formula, space group, case, method, result, measured
fcc gold, -, -, DFT (PBE), elastic constant C44 27.94 GPa, C44 = 42 GPa (fcc)
CaHgOS, "P6_3mc, no. 186", -1.6% (0001) biaxial strain, DFT (PBEsol), "energy relative to the unstrained cell 3.534 meV/atom; mean in-plane stress, positive in tension -1.851 GPa", -
CaMg2Bi2, P-3m1, -3% uniaxial strain along [11-20], SevenNet-0 (machine-learned potential), "energy relative to the unstrained cell 2.209 meV/atom; uniaxial stress, positive in tension -0.781 GPa", -
perovskite lanthanum scandate, -, -1.5% uniaxial strain parallel to [001], DFT (PBEsol), longest distance from La to its first shell of neighbours 2.865 Å; mean transverse strain 0.506 %, -